Formula  Method  Remark  Result
Bi2O2Se (112) (I4/mmm)/Ca2GeO4 (100) (Pnma) interface  r²SCAN+rVV10  -  work of separation per unit area 1.36 J m⁻²; shortest interatomic distance across the interface 2.29 Å; interfacial dipole energy 1.58 eV
I4/mmm Gd2BiO2(001) on Fdd2 Y3Ge5(011)  r²SCAN+rVV10  -  work of separation per unit area 2.01 J m⁻²; shortest interatomic distance across the interface 2.97 Å; interfacial contact potential -0.61 eV
R-3m Ba3Nb2O8(0001) on P3121 Se(10-10)  r²SCAN+rVV10  -  work of separation per unit area 0.38 J m⁻²; shortest interatomic distance across the interface 2.64 Å; interfacial dipole energy -1.23 eV
BAs (110) (F-43m)/SrCl2 (111) (Fm-3m) interface  r²SCAN+rVV10  -  work of separation per unit area 0.26 J m⁻²; shortest interatomic distance across the interface 1.93 Å; interfacial dipole energy 0.96 eV
LaMg3 (100) (Fm-3m)/PtP2 (100) (Pa-3) interface  r²SCAN+rVV10  this method failed a lab check: work of separation  work of separation per unit area 2.57 J m⁻²
R-3m KLaS2(10-11) on P4bm Ba2TiSi2O8(100)  r²SCAN+rVV10  -  work of separation per unit area 0.64 J m⁻²; shortest interatomic distance across the interface 2.43 Å; interfacial dipole energy 0.17 eV
NdS (100) (Fm-3m)/Ba3TiS5 (001) (I4/mcm) interface  r²SCAN+rVV10  this method failed a lab check: work of separation  work of separation per unit area 0.64 J m⁻²
RuSi (100) (P2_13)/Ba3As14 (001) (P2_1/c) interface  r²SCAN+rVV10  -  work of separation per unit area 1.28 J m⁻²; shortest interatomic distance across the interface 2.39 Å; interfacial dipole energy -0.10 eV
NaH (100) (Fm-3m)/La2O2Te (103) (I4/mmm) interface  r²SCAN+rVV10  -  work of separation per unit area 0.51 J m⁻²; shortest interatomic distance across the interface 2.32 Å; interfacial dipole energy -0.79 eV
R3m BaTiO3(11-20) on Cmc21 ZrGeTe4(010)  r²SCAN+rVV10  -  work of separation per unit area 0.42 J m⁻²; shortest interatomic distance across the interface 2.51 Å; interfacial dipole energy -0.26 eV
interface between Bi (0001) and B-terminated aluminium diboride-type TaB2 (0001)  r²SCAN+rVV10  -  interface separation energy 0.93 J m⁻²; work of adhesion (capped at twice the metal surface energy) 0.62 J m⁻²; wetting angle θ 0 °; film–substrate separation 2.53 Å
Y3Al5O12 (100) (Ia-3d)/SiSe2 (010) (Ibam) interface  r²SCAN+rVV10  -  work of separation per unit area 0.42 J m⁻²; shortest interatomic distance across the interface 2.51 Å; interfacial dipole energy 0.56 eV